With HSE06, we obtain for Pt incorporated on the Si sublattice in 4H-SiC (4H polytype, charge -2, spin 1, on the hexagonal site of Si, about C3v symmetry, nucleus: C with 3 Si at 1.82 to 1.83 Å and 1 Pt at 2.09 Å, 2.09 Å from the atom with the most spin, mean of 3 alike) (remark: the ground state is unsure) an isotropic ¹³C hyperfine coupling constant of 12.4 MHz, a b(¹³C) (where A∥ = a + 2b) of 8.03 MHz, a local spin population from Voronoi analysis of 0.205 electrons, a s-projected spin magnetization within the atom's PAW sphere of 0.007 electrons and an integrated p spin density inside the atomic PAW sphere of 0.100 electrons.